a-Ga-Zn-O (cation ratio Ga:Zn = 1:1), Zn atom (neighbours O at 1.95, 2.00, 2.07 and 2.14 Å; nearest metal Ga at 2.98 Å; 4.01 Å from the defect) at an O vacancy (charge +1; the missing O was bonded to 2 Ga and 1 Zn; nearest metals Ga at 1.5 Å, Ga at 2.0 Å, Zn at 2.1 Å, Ga at 3.3 Å and Ga at 3.4 Å) by HSE06 on r2SCAN geometries (remark: not checked against measurements; a learned potential made the glass; the isotropic part lacks core polarization; this form is never the stable one in HSE06) -> ⁶⁷Zn Fermi contact coupling constant 9.9 MHz, ⁶⁷Zn hyperfine principal value (smallest in magnitude) 9.2 MHz, ⁶⁷Zn hyperfine coupling Ayy (intermediate-magnitude principal value) 9.4 MHz, ⁶⁷Zn hyperfine tensor eigenvalue of greatest magnitude 11.0 MHz
amorphous Ga-Zn oxide (Ga:Zn = 5:1), O atom (neighbours Ga at 1.81 Å (which has 3 O), Ga at 2.01 Å (5 O), Ga at 2.11 Å (5 O); 3.0 Å from the defect) at an O vacancy holding one H (charge 0; as H on metal; the missing O was bonded to 3 Ga; nearest metals Ga at 1.3 Å, Ga at 1.7 Å, Ga at 2.8 Å, Ga at 3.3 Å and Ga at 3.5 Å) by LAK on r2SCAN geometries (remark: a learned potential made the glass; this form is never the stable one in HSE06) -> l = 0 component of the spin population in the atom's PAW augmentation sphere 0.004 electrons, atomic p spin population (PAW sphere) 0.056 electrons
cubic boron arsenide, P-on-B substitution, neutral, 1e20 defects/cm³ by PBEsol (partly with r2SCAN force constants) + T-matrix and Boltzmann transport (remark: the same calculation in r2SCAN missed its lab check; rough, as its electronic state depends on the k-points; the force constants are rough) -> mean phonon scattering rate at 1.5 THz due solely to defect-induced IFC changes 7.1 ns⁻¹, mean phonon scattering rate at 2 THz due solely to defect-induced IFC changes 77 ns⁻¹, mean phonon scattering rate at 3 THz due solely to defect-induced IFC changes 150 ns⁻¹, mean phonon scattering rate at 4 THz due solely to defect-induced IFC changes 82 ns⁻¹, mean phonon scattering rate at 6 THz due solely to defect-induced IFC changes 63 ns⁻¹, mean phonon scattering rate at 8 THz due solely to defect-induced IFC changes 49 ns⁻¹
RhSi (rhodium silicide) in P213, no. 198, glide by [010] on the (001) slip plane, between atomic planes 1.43 Å apart by DFT (r2SCAN) -> magnitude of the slip vector 4.683 angstrom
isolated neutral C–As diatomic system, lowest electronic state found by scalar-relativistic r2SCAN -> energy of the highest occupied orbital at an internuclear distance of 0.4 Å -2.16 eV, energy of the highest occupied orbital at an internuclear distance of 0.45 Å -2.18 eV, energy of the highest occupied orbital at an internuclear distance of 0.5 Å -2.19 eV, energy of the highest occupied orbital at an internuclear distance of 0.6 Å -2.10 eV, energy of the highest occupied orbital at an internuclear distance of 0.7 Å -2.06 eV, energy of the highest occupied orbital at an internuclear distance of 0.8 Å -2.55 eV
2×1-reconstructed Si(001) with rebonded SB steps, otherwise H-terminated, reaction C2H2(g) → C2H2* (addition to dangling bonds; one C atom bonds to each site) at two neighbouring rebonded atoms at a step's foot (bare Si and bare Si), 4.73 nm² cell by RPBE//r2SCAN+rVV10 (remark: r2SCAN+rVV10 missed its lab check on barriers; a barrierless path may exist) -> activation barrier from the adsorbed state -0.05 eV, ETS relative to separated reactants -0.61 eV, reverse activation energy 2.24 eV, energetic span of the reaction path (largest rise from any state to a later one) 0.00 eV
α-alumina in R-3c, no. 167, complex of an interstitial H atom and a C-on-O substitution, charge -1, C1 symmetry, local vibrational mode: the highest of 4, mainly a stretch of C-H by PBEsol at r2SCAN's lattice -> harmonic frequency 3084 cm-1
B2* dissociation to 2 B* on Ir(111) by harmonic transition-state theory on r2SCAN+rVV10//rev-vdW-DF2 (remark: the same calculation in rev-vdW-DF2 missed its lab check on barriers) -> log10 of the forward rate constant in s⁻¹ at 200 °C 5.2, log10 of the forward rate constant in s⁻¹ at 300 °C 6.6, log10 of the forward rate constant in s⁻¹ at 400 °C 7.5, log10(k_rev/s⁻¹) at 300 °C, per site at unit coverages 4.8
cleavage of adsorbed SiHN(CH3)2 into adsorbed SiN(CH3)2 and one H adatom on the Si-terminated (021) face of TiSi2 in the C49 structure (lattice constants ordered a < c < b) by harmonic transition-state theory on rev-vdW-DF2 (remark: this method missed its lab check on barriers) -> log10 of the forward rate constant in s⁻¹ at 200 °C 11.1, log10 of the forward rate constant in s⁻¹ at 300 °C 11.8, log10 of the forward rate constant in s⁻¹ at 400 °C 12.2, log10(k_rev/s⁻¹) at 300 °C, per site at unit coverages 7.1
amorphous Si2N2O with 1.7 NH2, 3.4 OH and 3.4 NH per nm², surface O atom (bonded to H and Si; 0.4 Å below the surface's top heavy atom) by r2SCAN+rVV10 (remark: one small patch, and a learned potential made the glass; the surface is metastable, as it has a lower form) -> bond distance R(O–H) 0.96 angstrom, bond distance R(O–Si) 1.62 angstrom
amorphous In-Ga oxide (In:Ga = 1:1), O atom (bonded to 2 In and 1 Ga; 2.80 Å from the defect) at an O vacancy holding one H (charge -1; as H on metal; the missing O was bonded to 1 In and 2 Ga; nearest metals Ga at 1.9 Å, Ga at 2.1 Å, In at 2.2 Å, In at 3.5 Å and Ga at 3.7 Å) by DFT (r2SCAN) (remark: such values missed their lab check; a learned potential made the glass; metals trap two of the electrons, and in HSE06 such forms are almost never as stable as charge +1) -> nuclear quadrupole coupling constant C_Q of ¹⁷O 5.35 MHz, quadrupole asymmetry parameter η 0.43
gas-phase reaction Rh(allyl)(chd) + H2 → RhH(chd) + propene, chd: 1,3-cyclohexadiene by PBE0-D3(BJ) (remark: not checked against measurements) -> ΔH_298K for the reaction 115.4 kJ mol⁻¹, entropy of reaction at 298 K and 1 bar 74 J/(mol K)
Si on Se's site in free-standing monolayer 1T-PtSe2 by rev-vdW-DF2 (remark: not checked against measurements) -> formation energy when neutral (from diamond-structure Si and solid Se) 0.82 eV
amorphous InGaZnO4, O atom (bonded to 2 In and 2 Zn at 1.91 to 2.28 Å), defect-free, quenched sample 6 by LAK on r2SCAN geometries (remark: such values missed their lab check; a learned potential made the glass) -> nuclear quadrupole coupling constant C_Q of ¹⁷O -2.52 MHz
a-HfO2 with a surface OH coverage of 6.7 per nm², (cyclopentadienyl)tris(dimethylamido)hafnium adsorbed on a full inhibitor layer of butylamine (bound by BuNH2 + OH* → C4H10N* + H2O; 4.2 per nm²), less one molecule per cell,, 1.19 nm² cell by rev-vdW-DF2//r2SCAN+rVV10 (remark: not checked against measurements; one patch of a glass that a learned potential made) -> adsorption energy for molecular (undissociated) adsorption, negative if favorable -0.72 eV
gas-phase dissociative ionization e⁻ + Ir(NMe2)3 → Ir(NMe2)2⁺ + NMe2 + 2 e⁻ by PBE0-D3(BJ)//ωB97X-D3(BJ) (remark: not checked against measurements; a ground state's spin is unsure) -> thermodynamic threshold energy at 0 K 9.92 eV